DFT results

wurtzite GaN (P63mc), Fe on Ga's site, charge +1, 4 unpaired electrons; r²SCAN (remark: sensitive to a small gap between the defect's levels); stretching force constant between Fe and N (the 3 nearest N): 8.3 eV/Å²; stretching force constant between Fe and N (the 4th nearest N): 8.2 eV/Å²